Formula & System & Theory & Remark & Result \\
\hline
an O vacancy near the interface of HfO2/SiO2 on Si(001) & 3.5 Å into the amorphous HfO2 from interface 2, the first interface of SiO2 with HfO2, at a site bonded to 3 Hf & HISS & one site in one model; shallow levels aren't counted; the defect moves or rebonds away from this site; a lower structure may be missing & most stable charge state over the full Si bandgap 2 e \\
amorphous InGaZnO4 & In atom (with a share of the trapped electrons; neighbours O at 2.08, 2.21, 2.29 and 2.58 Å; nearest metal Ga at 2.59 Å; 3.55 Å from the defect) at interstitial H (charge -1; as a hydroxyl; nearest metals Zn at 2.4 Å, Zn at 2.5 Å, Ga at 2.5 Å, Ga at 2.5 Å and In at 2.8 Å) & DFT (r2SCAN) & a learned potential made the glass; metals trap two of the electrons, and in HSE06 such forms are almost never as stable as charge +1 & n_s(defect) − n_s(no defect) within the same atom's sphere 0.21 \\
pristine Ru(0001) & band of the C-C stretch of CH3 bonded to C (mixed with the rock of CH3 bonded to C; skeletal bend at S bonded to C and three Ru; one mode per cell) at the reacting site after the step EtSH → SEt* + H* (EtSH dissociates at a bond to H), supercell cross-section 1.0 nm² & DFT-PBEsol & such values missed their lab check in r2SCAN+rVV10; the product may have lower forms & harm. freq. 1040 cm⁻¹ \\
a-GaZnO (Ga:Zn = 1:5) & Zn atom (neighbours O at 1.87, 1.92, 2.16 and 2.20 Å; nearest metal Zn at 2.84 Å; 4.93 Å from the defect) at an O vacancy (charge +1; the missing O was bonded to 4 Zn; nearest metals Zn at 1.6 Å, Zn at 2.1 Å, Zn at 2.7 Å, Zn at 2.7 Å and Ga at 3.2 Å) & DFT (r2SCAN) & a learned potential made the glass; this form is never the stable one in HSE06 & s-projected atomic spin population (PAW sphere) 0.002 electrons; p contribution to the atom's net spin in its projector augmented-wave (PAW) sphere 0.002 electrons; atomic d spin population ρ_d within the PAW radius 0.002 electrons \\
α-quartz SiO2(10-10) with 7.6 vicinal silanols per nm² & recoil ejection of H from the surface, kick along the outward normal to the H atom, which has 1 H-O bond to the surface and is outermost, 1.31 nm² cell at 0 K & r²SCAN molecular dynamics & not checked against measurements & outward kinetic energy of escaped hydrogen (estimated, 7.694 eV recoil) 0.19 eV; outward kinetic energy of escaped hydrogen (estimated, 8.372 eV recoil) 1.16 eV \\
decomposition of adsorbed Mo(cyclo[CCHCHCHCHCH]) to an adsorbed molybdenum atom and adsorbed cyclo[CCHCHCHCHCH] on the silicon-terminated (110) surface of Mo3Si & - & harmonic transition-state theory on RPBE//rev-vdW-DF2 & no saddle was found on the path & log10 of the forward rate constant in s⁻¹ at 200 °C -1.6; log10 of the forward rate constant in s⁻¹ at 300 °C 1.2; log10 of the forward rate constant in s⁻¹ at 400 °C 3.2; common logarithm of the rate constant of the back reaction in s⁻¹ per site, at 300 °C and unit coverages 13.1 \\
amorphous In-Ga-Zn-O (In:Ga:Zn = 2:2:1) & Ga atom (bonded to 4 O at 1.80 to 1.88 Å) (the higher in coupling of 2 such), pristine, quenched model 6 & DFT (r2SCAN) & such values missed their lab check; a learned potential made the glass & C_Q (e²qQ/h) of ⁷¹Ga 19.2 MHz; EFG asymmetry parameter η 0.88 \\
H solute at the Σ19 (116)/[1-10] symmetrical tilt grain boundary of bcc Mo & A = 0.61 nm² per solute & DFT (r2SCAN) & not checked against measurements & free surface segregation energy of an interstitial solute relative to bulk Mo, solute left in place on cleaving (< 0 when bound) -1.27 eV \\